Calculated properties

According to LDA, the (1 1 0) facet of HfSiO4 (I4_1/amd) (4.7 Å thin film) has an ionization potential of 8.14 eV. According to r2SCAN, the (11-20) facet of AlGaIn3Sb5 (R3m) (9.0 Å thin film) has an ionization potential of 4.86 eV. According to PBEsol, the (0 1 0) facet of ordered Hf0.5Ti0.5O2 (P2_12_12) (10.1 Å thin film) has an ionization potential of 6.79 eV. At the vdW-DF2 level, neutral V_H in a sheet of Si3H (supercell of 32 atoms) (remark: doubtful) shows an ionization potential of 5.07 eV. According to PBE, the (10-10) surface of wurtzite AlP (P63mc) (13.4 Å film) has an ionization potential of 5.68 eV. At the PBEsol level, the (1 0 0) facet of Al2BP3 (I-4m2) (3.6 Å thin film) shows an ionization potential of 5.30 eV. At the LDA level, the (0001) facet of corundum-type Ga2O3 (9.1 Å thin film) shows an ionization potential of 7.20 eV. According to HSE06@PBE, a two-dimensional crystal of ordered GaSe0.5S0.5 (remark: doubtful) has an ionization potential of 6.35 eV. At the HSEsol level, Si_B in a sheet of BN (25% Si doping) (remark: doubtful) shows an ionization potential of 5.20 eV. According to PBEsol, the (0 1 0) facet of In3P2Sb (Imm2) (12.9 Å thin film) has an ionization potential of 4.62 eV. According to PBE, the (0 1 0) facet of Te2As2S (C2/m) (7.7 Å thin film) has an ionization potential of 5.11 eV. According to PBEsol, the (0001) surface of SnO2 (P3221) (10.4 Å film) has an ionization potential of 7.35 eV. When SnO2 (P42/mnm) is measured, the ionisation energy is 7.9 eV (valence band maximum relative to vacuum). At the WC level, a two-dimensional crystal of Mo3SeS2Te3 (remark: doubtful) shows an ionization potential of 5.49 eV. According to r2SCAN, the (0 1 0) facet of Mg3Se2S (Cmc2_1) (10.8 Å thin film) has an ionization potential of 6.51 eV. At the HSE06@PBE level, a sheet of MoSeS (C2/m) (2 layers) shows an ionization potential of 5.42 eV. According to LDA, a two-dimensional crystal of WSeTe (P6_3mc) (2 ML) (remark: doubtful) has an ionization potential of 4.16 eV. According to LDA, the (11-20) facet of ordered ZnS0.6Se0.4 (R3m) (5.7 Å thin film) has an ionization potential of 6.10 eV. At the LDA level, the (11-20) surface of Pb2SnSSe2 (P3m1) (6.5 Å film) shows an ionization potential of 4.83 eV. According to LDA, the (11-20) surface of MgZnO2 (P3m1) (8.2 Å film) has an ionization potential of 6.02 eV. According to RPBE, the (11-20) surface of InBP2 (R3m) (3.7 Å film) has an ionization potential of 5.18 eV. At the PBE level, the (1 0 0) facet of monoclinic AlGaO3 (11.7 Å thin film) shows an ionization potential of 6.86 eV. According to PBE, the (1 0 0) facet of ordered KCl0.6Br0.4 (C2/m) (13.3 Å thin film) has an ionization potential of 6.30 eV. According to PBEsol, the (10-10) facet of wurtzite InAs (11.2 Å thin film) has an ionization potential of 4.88 eV. Experimentally, InAs (F-43m) has an ionisation energy of 5.42 eV. According to RPBE+D3, the (11-20) facet of AlGaInP3 (P3m1) (8.0 Å thin film) has an ionization potential of 5.43 eV. According to LDA, the (11-20) facet of PdK2C2 (P-3m1) (10.4 Å thin film) has an ionization potential of 2.76 eV. According to PBE, the (1 0 0) facet of ordered Ge0.4Si0.6 (C2/m) (11.4 Å film with H-terminated surfaces) has an ionization potential of 4.68 eV. According to HSE06@PBE, the (1 0 0) facet of ordered Sn0.5Si0.5O2 (Pmn2_1) (7.4 Å thin film) has an ionization potential of 7.85 eV. At the PBE+D3(BJ) level, a two-dimensional crystal of ordered In0.5Ga0.5Se (Cm) (2 ML) (remark: doubtful) shows an ionization potential of 5.61 eV. According to HSE06, the (010) surface of Ga2AlAsSb2 (Imm2) (6.4 Å film) has an ionization potential of 5.12 eV. At the HSE03 level, S substituting for Cl (next to 2 Ti) in a sheet of ZnTiO2Cl2 (1 in 8) (remark: doubtful) shows an ionization potential of 8.25 eV. At the r2SCAN level, the (1 0 0) facet of FeMgF4 (Cmmm) (13.3 Å thin film) shows an ionization potential of 4.86 eV. At the PBEsol level, the (0 0 1) facet of WMnO4 (P2/c) (5.0 Å thin film) shows an ionization potential of 5.81 eV.